Calculated properties

When a substitutional Na impurity at the Zn site neighboring a substitutional N impurity at the O site (Na_Zn–N_O) in wurtzite ZnO (No. 186) (charge +2, spin 1, about C1 symmetry, nucleus: Zn with 3 O at 1.93 Å and 1 N at 2.08 Å, 2.08 Å from the atom with the most spin) is calculated with PBEsol on HSE06 geometries, the quadrupole coupling eQVzz/h of ⁶⁷Zn is 30.1 MHz and the net spin on the atom (in its Voronoi cell) is 0.066 electrons.